First-principles data

- SiC (P63mc), interstitial He at the C core of the basal 90° Shockley partial, 4H polytype, Burgers vector 1/3⟨1-100⟩, line along ⟨11-20⟩, glide plane (0001), core structure: glide set, with the double-period reconstruction, one defect per 12.3 Å of line: DFT-r2SCAN (remark: this method missed its lab check in Si) binding energy to the dislocation (positive if they attract, Fermi level 0.48 eV above the valence band) 0.63 eV, binding energy to the dislocation (positive if they attract, Fermi level 2.4 eV above the valence band) 0.63 eV